Simulation summary

When hexagonal vanadium disilicide ((10-10)-oriented single crystal, current direction [-12-10], completely diffuse boundary scattering at the surfaces) is calculated with r²SCAN + a Boltzmann size-effect model (remark: not checked against measurements; its bulk resistivity comes from a calculation that missed its lab check), the thin-film resistivity at 295 K and 5 nm thickness is 85.5 μΩ cm, the thin-film resistivity at 295 K and 10 nm thickness is 77.3 μΩ cm and the thin-film resistivity at 295 K and 20 nm thickness is 73.2 μΩ cm. We ran r²SCAN + a Boltzmann size-effect model on fcc copper (single-crystalline, (110) top surface, in-plane current with I ⟂ [1-10], specularity parameter p = 0 at all surfaces) and found that its thin-film resistivity at 295 K and 5 nm thickness is 9.11 μΩ cm, its thin-film resistivity at 295 K and 10 nm thickness is 5.59 μΩ cm and its thin-film resistivity at 295 K and 20 nm thickness is 3.65 μΩ cm. We ran r²SCAN + a Boltzmann size-effect model on Au3Cd in Pm-3m, #221 ((111)-oriented single crystal, current direction [10-1], completely diffuse boundary scattering at the surfaces) (remark: not checked against measurements; its bulk resistivity comes from a calculation that missed its lab check) and found that its thin-film resistivity at 295 K and 5 nm thickness is 14.1 μΩ cm, its thin-film resistivity at 295 K and 10 nm thickness is 10.3 μΩ cm and its thin-film resistivity at 295 K and 20 nm thickness is 8.25 μΩ cm. When LuNi4B in P6/mmm, #191 (single-crystalline, (10-10) top surface, in-plane current with I ⟂ [-12-10], specularity parameter p = 0 at all surfaces) is calculated with r²SCAN + a Boltzmann size-effect model (remark: not checked against measurements; its bulk resistivity comes from a calculation that missed its lab check), the thin-film resistivity at 295 K and 5 nm thickness is 14.3 μΩ cm, the thin-film resistivity at 295 K and 10 nm thickness is 12.1 μΩ cm and the thin-film resistivity at 295 K and 20 nm thickness is 11.0 μΩ cm. We ran r²SCAN + a Boltzmann size-effect model on V2B3 in Cmcm ((100) top surface, current in that plane and perpendicular to [001], single crystal with fully diffuse surfaces) (remark: not checked against measurements; its bulk resistivity comes from a calculation that missed its lab check) and found that its thin-film resistivity at 295 K and 5 nm thickness is 30.3 μΩ cm, its thin-film resistivity at 295 K and 10 nm thickness is 23.5 μΩ cm and its thin-film resistivity at 295 K and 20 nm thickness is 19.9 μΩ cm. We ran PBEsol + a Boltzmann size-effect model on YNi4B in P6/mmm, #191 (orientation-averaged, single crystal, diffuse surface scattering (p = 0)) (remark: not checked against measurements; its bulk resistivity comes from a calculation that missed its lab check) and found that its thin-film resistivity at 295 K and 5 nm thickness is 42.0 μΩ cm, its thin-film resistivity at 295 K and 10 nm thickness is 32.2 μΩ cm, its thin-film resistivity at 295 K and 20 nm thickness is 27.0 μΩ cm and its thin-film resistivity at 295 K and 50 nm thickness is 23.9 μΩ cm. We ran RPBE + a Boltzmann size-effect model on CsCl-type osmium monosilicide (orientation-averaged, single crystal, diffuse surface scattering (p = 0)) (remark: not checked against measurements; its bulk resistivity comes from a calculation that missed its lab check) and found that its thin-film resistivity at 295 K and 5 nm thickness is 19.0 μΩ cm, its thin-film resistivity at 295 K and 10 nm thickness is 12.7 μΩ cm, its thin-film resistivity at 295 K and 20 nm thickness is 9.03 μΩ cm and its thin-film resistivity at 295 K and 50 nm thickness is 6.55 μΩ cm. We ran PBEsol + a Boltzmann size-effect model on Pd5ZnP in P4/mmm (averaged over orientations, single crystal with fully diffuse surfaces) (remark: not checked against measurements; its bulk resistivity comes from a calculation that missed its lab check) and found that its thin-film resistivity at 295 K and 5 nm thickness is 28.7 μΩ cm, its thin-film resistivity at 295 K and 10 nm thickness is 21.4 μΩ cm, its thin-film resistivity at 295 K and 20 nm thickness is 17.5 μΩ cm and its thin-film resistivity at 295 K and 50 nm thickness is 15.1 μΩ cm. When hcp Re in P63/mmc (averaged over orientations, single crystal with fully diffuse surfaces) is calculated with PBEsol + a Boltzmann size-effect model (remark: the lattice has imaginary phonons at 295 K in one or more functionals), the thin-film resistivity at 295 K and 5 nm thickness is 18.9 μΩ cm, the thin-film resistivity at 295 K and 10 nm thickness is 15.7 μΩ cm, the thin-film resistivity at 295 K and 20 nm thickness is 14.1 μΩ cm and the thin-film resistivity at 295 K and 50 nm thickness is 13.1 μΩ cm. We ran PBEsol + a Boltzmann size-effect model on LuNi2Ge2 in I4/mmm, #139 (orientation-averaged, single crystal, diffuse surface scattering (p = 0)) (remark: not checked against measurements; its bulk resistivity comes from a calculation that missed its lab check) and found that its thin-film resistivity at 295 K and 5 nm thickness is 37.1 μΩ cm, its thin-film resistivity at 295 K and 10 nm thickness is 31.2 μΩ cm, its thin-film resistivity at 295 K and 20 nm thickness is 28.1 μΩ cm and its thin-film resistivity at 295 K and 50 nm thickness is 26.4 μΩ cm. We ran r²SCAN + a Boltzmann size-effect model on β-MgPd3 in Pm-3m ((111) top surface, current along [10-1], single crystal with fully diffuse surfaces) (remark: not checked against measurements; its bulk resistivity comes from a calculation that missed its lab check) and found that its thin-film resistivity at 295 K and 5 nm thickness is 18.5 μΩ cm, its thin-film resistivity at 295 K and 10 nm thickness is 13.6 μΩ cm and its thin-film resistivity at 295 K and 20 nm thickness is 11.0 μΩ cm. We ran r²SCAN + a Boltzmann size-effect model on AuAl in P2_1/m, #11 (single-crystalline, (001) top surface, in-plane current with I ⟂ [010], specularity parameter p = 0 at all surfaces) (remark: not checked against measurements; its bulk resistivity comes from a calculation that missed its lab check) and found that its thin-film resistivity at 295 K and 5 nm thickness is 30.8 μΩ cm, its thin-film resistivity at 295 K and 10 nm thickness is 25.0 μΩ cm and its thin-film resistivity at 295 K and 20 nm thickness is 21.8 μΩ cm. We ran r²SCAN + a Boltzmann size-effect model on Ni3Sb in Pmmn ((111) top surface, current in that plane and perpendicular to [10-1], single crystal with fully diffuse surfaces, with the a axis shorter than b) (remark: not checked against measurements; its bulk resistivity comes from a calculation that missed its lab check) and found that its thin-film resistivity at 295 K and 5 nm thickness is 24.1 μΩ cm, its thin-film resistivity at 295 K and 10 nm thickness is 19.0 μΩ cm and its thin-film resistivity at 295 K and 20 nm thickness is 16.3 μΩ cm. We ran r²SCAN + a Boltzmann size-effect model on L21 ScCu2In (single-crystalline, (110) top surface, in-plane current with I ⟂ [1-10], specularity parameter p = 0 at all surfaces) (remark: not checked against measurements; its bulk resistivity comes from a calculation that missed its lab check) and found that its thin-film resistivity at 295 K and 5 nm thickness is 21.6 μΩ cm, its thin-film resistivity at 295 K and 10 nm thickness is 18.2 μΩ cm and its thin-film resistivity at 295 K and 20 nm thickness is 16.2 μΩ cm.